We ran PBE on B6AlSb7 (space group Cm) (-1.2% uniaxial strain along [100]) and found that its largest Sb–ligand distance in the first coordination shell is 2.597 Å and its avg. transverse strain εT is 0.292 %. We ran PBE on TaSbO5 (space group Pm) (remark: doubtful) and found that its largest Sb–ligand distance in the first coordination shell is 2.131 Å. We ran PBEsol on Ga7AlSb8 (space group Pmm2) (-1.6% biaxial strain in the (001) plane) and found that its largest Sb–ligand distance in the first coordination shell is 2.650 Å and its (001) out-of-plane strain is 1.481 %. We ran r2SCAN on FeSbO4 (space group F222) (+2.4% biaxial strain in the (100) plane) and found that its largest Sb–ligand distance in the first coordination shell is 2.022 Å and its (100) out-of-plane strain is -1.198 %. We ran LDA on Sb4S3Te3 (space group Immm) (at 2 GPa) and found that its largest Sb–ligand distance in the first coordination shell is 3.178 Å and its ΔV/V is -3.390 %. When AuAg8In2Sb (space group Amm2) is calculated with PBE, the largest Sb–ligand distance in the first coordination shell is 3.286 Å. We ran PBE on InAlAsSb (space group Pmm2) (-0.75% biaxial strain in the (100) plane) and found that its largest Sb–ligand distance in the first coordination shell is 2.808 Å and its (100) out-of-plane strain is 0.474 %. When Ge2Sb2SeTe4 (space group Cm) (+1.6% biaxial strain in the (001) plane) is calculated with PBEsol, the largest Sb–ligand distance in the first coordination shell is 3.151 Å and the (001) out-of-plane strain is -0.684 %. When InGaAl2Sb4 (space group Pmm2) (at 2 GPa) is calculated with PBEsol, the largest Sb–ligand distance in the first coordination shell is 2.776 Å and the ΔV/V is -3.564 %. We ran PBE on Ni2InSb (space group Pmn21) (+1% uniaxial strain along [100]) and found that its largest Sb–ligand distance in the first coordination shell is 2.635 Å and its avg. transverse strain εT is -0.625 %. When In4GaAs2Sb3 (space group Cm) (-0.75% biaxial strain in the (100) plane) is calculated with PBEsol, the largest Sb–ligand distance in the first coordination shell is 2.832 Å and the (100) out-of-plane strain is 0.573 %. We ran PBE on Li2AgSb (space group Cmcm) and found that its largest Sb–ligand distance in the first coordination shell is 3.135 Å.